{"formula": "α-quartz SiO2", "sg": "P3221", "case": "C(Si)–B(Si), charge 0, C1 symmetry, local vibrational mode: the 4th highest of 6", "xc": "r²SCAN", "remark": "its lab check passed, but had no case like this; may lie within the host's longitudinal optical band", "harmonic vibrational frequency [cm-1]": 1269, "vibrational frequency in the harmonic approximation with the defect's C labelled as ¹³C rather than ¹²C [cm-1]": 1247}
{"formula": "monoclinic HfO2", "sg": "P21/c", "case": "N(i)–Ti(Hf), charge -1, at a 3-fold site of O, C1 symmetry, local vibrational mode: the only one, mainly a stretch of O-N", "xc": "RPBE at r²SCAN's lattice", "remark": "its lab check passed, but had no case like this; the structure may be metastable in r2SCAN", "harmonic vibrational frequency [cm-1]": 912}